[r2SCAN] SrPd8P2 (space group C2/m): real part ε_1 of the complex permittivity for 633 nm light = -4.1, imaginary part of the dielectric function at 633 nm = 19
[r²SCAN+rVV10] triclinic Li2PbNpCl8 (space group P-1, No. 2): electron effective mass = 43.00 m₀
[r²SCAN+rVV10] monoclinic Hg3SbBr3 (space group Pm, No. 6): electron effective mass along b = 0.062 m₀, effective mass of electrons at an angle of 17° to the crystallographic a axis = 0.36 m₀, electron effective mass in a direction tilted 17 degrees from the perpendicular to the ab plane = 0.47 m₀
[r2SCAN] tetragonal KNbO3 (space group P4mm, No. 99): occupation n_3p per K atom = 6.0, VBM-referenced center of mass of the occupied K 3p partial DOS = -11.29 eV, occupation n_4d per Nb atom = 2.6, VBM-referenced center of mass of the occupied Nb 4d partial DOS = -3.69 eV, occupation n_2p per O atom = 4.9, VBM-referenced center of mass of the occupied O 2p partial DOS = -2.33 eV
[r2SCAN] orthorhombic LaCu2Au10 (space group Fmmm, No. 69): unscreened Drude plasma energy = 4.55 eV, unscreened plasma energy (minimum over polarisation directions) = 4.03 eV, localized surface plasmon resonance quality factor −ε_1/ε_2 at 633 nm = 0.71, solar energy absorption of an opaque layer = 32 %, daylight transmittance of a 10 nm film = 33 %, hyperbolic bandwidth = 0.00 eV
[r²SCAN+rVV10] monoclinic TlUTe2Cl (space group P21/m, No. 11): V_zz(Tl) = -4.71 ×10²¹ V/m², EFG asymmetry parameter η at the Tl site = 0.31, V_zz(Cl) = 2.83 ×10²¹ V/m², EFG asymmetry parameter η at the Cl site = 0.27, size of the Cl NMR quadrupolar coupling C_Q = 5.60 MHz, maximum chlorine nuclear quadrupole resonance (NQR) frequency = 2.83 MHz
[r²SCAN+rVV10] PSeCl (space group C2/m): electron effective mass = 0.34 m₀
[r2SCAN] Cm2Ta2O7Cl2 (space group C2/m): volume = 14.6 Å3/atom
[r2SCAN] rhombohedral Ni3AuP8 (space group R-3, No. 148): imaginary dielectric function ε_2 (interband only) at 0.5 eV = 4.0, imaginary dielectric function ε_2 (interband only) at 0.75 eV = 1.4, imaginary dielectric function ε_2 (interband only) at 1 eV = 10, imaginary dielectric function ε_2 (interband only) at 1.25 eV = 18, imaginary dielectric function ε_2 (interband only) at 1.5 eV = 24, imaginary dielectric function ε_2 (interband only) at 2 eV = 25
[r²SCAN shifted to the HSE06 gap] Fr2PuO4 (space group I4/mmm): refractive index perpendicular to the c axis at 589 nm = 2.13, n_c(589 nm) = 2.07
[r2SCAN] monoclinic Ba4Pd2PtO10 (space group P21/c, No. 14): electron effective mass for density of states calculations = 5.3 m₀, effective density of states in the conduction band at room temperature = 3e+20 per cm³, energy separation between the two lowest conduction bands = 0.02 eV, effective mass (holes) = 7.4 m₀, effective hole mass for density of states calculations = 9.4 m₀, effective density of states at the valence band edge at room temperature = 7.3e+20 per cm³
[r2SCAN] Sr2PtO4 (space group Pbam): modulus of rigidity (G) = 49.9 GPa, E = 130 GPa, ν = 0.31, mass per unit volume = 7.22 g/cm3, B = 111 GPa, Ranganathan–Ostoja-Starzewski anisotropy index = 0.65